formula & symmetry & method & result \\
\hline
Mn2 O8 Pb1 Sn1 & Cmmm & r2SCAN+U & Pb RMS displacement per axis at 298 K 0.060 Å; Mn RMS displacement per axis at 298 K 0.055 Å; Sn RMS displacement per axis at 298 K 0.057 Å; O RMS displacement per axis at 298 K 0.079 Å \\
MnSnS3 & Pnma & r2SCAN+rVV10 & Mn RMS displacement per axis at 298 K 0.105 Å; Sn RMS displacement per axis at 298 K 0.160 Å; S RMS displacement per axis at 298 K 0.120 Å \\
Ag2 Mg1 S4 Sn1 & P$\bar{4}$2m & r2SCAN meta-GGA & Ag RMS displacement per axis at 298 K 0.191 Å; Mg RMS displacement per axis at 298 K 0.130 Å; Sn RMS displacement per axis at 298 K 0.110 Å; S RMS displacement per axis at 298 K 0.130 Å \\
CoZrSbO6 & P42nm & r2SCAN+U & Co RMS displacement per axis at 298 K 0.066 Å; Zr RMS displacement per axis at 298 K 0.066 Å; Sb RMS displacement per axis at 298 K 0.054 Å; O RMS displacement per axis at 298 K 0.075 Å \\
BiPO4 & P21/m & r2SCAN meta-GGA & Bi RMS displacement per axis at 298 K 0.085 Å; P RMS displacement per axis at 298 K 0.076 Å; O RMS displacement per axis at 298 K 0.107 Å \\
Al8 Fe4 Hf1 & I4/mmm & r2SCAN meta-GGA & Hf RMS displacement per axis at 298 K 0.073 Å; Fe RMS displacement per axis at 298 K 0.061 Å; Al RMS displacement per axis at 298 K 0.073 Å \\
Ca1 Mg2 Sb2 & P$\bar{3}$m1 & r2SCAN+rVV10 & Ca RMS displacement per axis at 298 K 0.111 Å; Mg RMS displacement per axis at 298 K 0.109 Å; Sb RMS displacement per axis at 298 K 0.095 Å \\
Al1 Ca1 Ga1 Se4 & P4/nbm & r2SCAN+rVV10 & Ca RMS displacement per axis at 298 K 0.131 Å; Ga RMS displacement per axis at 298 K 0.100 Å; Al RMS displacement per axis at 298 K 0.103 Å; Se RMS displacement per axis at 298 K 0.104 Å \\
Ba3Ga2Al3 & P63/mmc & r2SCAN meta-GGA & Ba RMS displacement per axis at 298 K 0.154 Å; Ga RMS displacement per axis at 298 K 0.109 Å; Al RMS displacement per axis at 298 K 0.107 Å \\
B2 Nb1 Ni1 & Pnma & r2SCAN meta-GGA & Nb RMS displacement per axis at 298 K 0.049 Å; Ni RMS displacement per axis at 298 K 0.055 Å; B RMS displacement per axis at 298 K 0.062 Å \\
painite (CaAl$_9$ZrO$_{15}$(BO$_3$)) & - & r2SCAN meta-GGA & Ca RMS displacement per axis at 298 K 0.111 Å; Al RMS displacement per axis at 298 K 0.056 Å; Zr RMS displacement per axis at 298 K 0.049 Å; B RMS displacement per axis at 298 K 0.061 Å; O RMS displacement per axis at 298 K 0.062 Å \\
Al2 Ga2 Ge1 O8 & C2/m & r2SCAN meta-GGA & Ga RMS displacement per axis at 298 K 0.060 Å; Al RMS displacement per axis at 298 K 0.059 Å; Ge RMS displacement per axis at 298 K 0.056 Å; O RMS displacement per axis at 298 K 0.069 Å \\
FeTh2Se5 & C2/c & r2SCAN meta-GGA & Fe RMS displacement per axis at 298 K 0.117 Å; Th RMS displacement per axis at 298 K 0.089 Å; Se RMS displacement per axis at 298 K 0.094 Å \\
SrZnSn & P63/mmc & r2SCAN meta-GGA & Sr RMS displacement per axis at 298 K 0.108 Å; Zn RMS displacement per axis at 298 K 0.114 Å; Sn RMS displacement per axis at 298 K 0.100 Å \\
Be1 Te2 Zn1 & Pmn2$_1$ & r2SCAN+rVV10 & Zn RMS displacement per axis at 298 K 0.114 Å; Be RMS displacement per axis at 298 K 0.109 Å; Te RMS displacement per axis at 298 K 0.095 Å \\
PbGe(PO4)2 & C2/c & r2SCAN meta-GGA & Pb RMS displacement per axis at 298 K 0.114 Å; Ge RMS displacement per axis at 298 K 0.066 Å; P RMS displacement per axis at 298 K 0.068 Å; O RMS displacement per axis at 298 K 0.091 Å \\